Calculated properties

Calculations on the aqueous species RuF(OH)4(H2O)²⁻ (octahedral structure, 2S + 1 = 2) with ωB97M-V/SMD//B3LYP-D4 with no outer waters yield a Ru–F Wiberg bond index of 0.32, a lowest Ru–hydroxide bond order (Wiberg) of 0.46, a maximum Ru–OH Wiberg bond index of 0.54 and a Ru–O(H2O) WBI of 0.22. Calculations on [RuF(OH)2(H2O)3]⁺(aq) (octahedral, S = 1) with ωB97M-V/SMD//B3LYP-D4 with no outer waters yield a Ru–F Wiberg bond index of 0.61, a Wiberg index W_Ru–OH of 0.83, a smallest Wiberg bond order among the Ru–OH2 bonds of 0.27 and a max. WBI(Ru–OH2) of 0.32.